formula & symmetry & theory & remark & result \\
\hline
Sc2BiS4 & C2/m & HSE & - & calculated E_gap 0.00 eV \\
AuSbO4 & I-4 & MACE-MPA-0 (machine-learned potential) & doubtful: it relaxed to a cell whose proportions differ from the given one's by over 8%; without LO-TO splitting & highest phonon wavenumber at q = 0 (without LO–TO splitting) 671 cm^-1 \\